Computed values

Compound & Space group & Theory & Lattice constant a [Å] & Lattice constant b [Å] & Lattice constant c [Å] & Density [g/cm³] & Mean distance to the nearest neighbour [Å] & Shortest distance between two atoms [Å] \\
\hline
orthorhombic In$_4$GaSb$_5$ & Imm2 & GGA-PBEsol & 4.553 & 22.70 & 6.400 & 5.713 & 2.747 & 2.653 \\